When subsurface interstitial N under the ferromagnetic Ni(111) surface (2.1 N atoms/nm², most stable site 2.15 to 4.3 Å deep) is calculated with rev-vdW-DF2 (remark: this method missed its lab check on pure metals), the absorption energy (N taken from gaseous NH3 minus 3/2 H2, negative if exothermic) is 1.51 eV and the energy relative to N on the surface is 0.94 eV.
We ran RPBE on rescaled rev-vdW-DF2 geometries on interstitial C beneath the mixed Si/Ti-terminated (131) surface of C54 TiSi₂ (cell axes ordered a < b < c, 1.4 C/nm², most stable subsurface site (2.15–4.3 Å)) (remark: the same calculation in rev-vdW-DF2 missed its lab check on pure metals) and found that its absorption energy (C taken from gaseous CH4 minus 2 H2, negative if exothermic) is 3.24 eV and its energy relative to C on the surface is 1.18 eV.
We ran rev-vdW-DF2 on Si-terminated PtSi(011) with subsurface interstitial F (cell axes with b < a < c, 1.3 F/nm², most stable site within the top 2.37 Å) (remark: this method missed its lab check on pure metals) and found that its absorption energy (F taken from gaseous HF minus ½ H2, negative if exothermic) is 1.41 eV and its energy relative to F on the surface is 3.22 eV.
When interstitial H in the Mo(111) subsurface (1.9 × 10¹⁴ H atoms/cm², most stable position down to a depth of 2.15 Å) is calculated with BEEF-vdW on rescaled rev-vdW-DF2 geometries (remark: the same calculation in rev-vdW-DF2 missed its lab check on pure metals), the absorption energy (H taken from gaseous ½ H2, negative if exothermic) is 0.68 eV and the energy relative to H on the surface is 1.15 eV.
When subsurface interstitial Cl under the Al/Co-terminated CoAl(110) surface (1.5 Cl atoms/nm², most stable site 2.15 to 4.3 Å deep) is calculated with RPBE on rescaled rev-vdW-DF2 geometries (remark: the same calculation in rev-vdW-DF2 missed its lab check on pure metals; magnetic, but relaxed without spin), the absorption energy (Cl taken from gaseous HCl minus ½ H2, negative if exothermic) is 7.28 eV and the energy relative to Cl on the surface is 8.32 eV.
When subsurface interstitial S under the Si-terminated tetragonal WSi2(112) surface (1.2 S atoms/nm², most stable site 2.15 to 4.3 Å deep) is calculated with r²SCAN+rVV10 on rescaled rev-vdW-DF2 geometries (remark: the same calculation in rev-vdW-DF2 missed its lab check on pure metals; metastable, as a structure with a displaced host atom lies over 1 eV lower), the absorption energy (S taken from gaseous H2S minus H2, negative if exothermic) is 6.09 eV and the energy relative to S on the surface is 7.43 eV.
We ran RPBE on rescaled rev-vdW-DF2 geometries on interstitial S in the Rh(110) subsurface (S: 1.6 at./nm², strongest-binding site 2.15–4.3 Å deep) (remark: the same calculation in rev-vdW-DF2 missed its lab check on pure metals; metastable, as a structure with a displaced host atom lies lower) and found that its absorption energy (S taken from gaseous H2S minus H2, negative if exothermic) is 2.30 eV and its energy relative to S on the surface is 4.11 eV.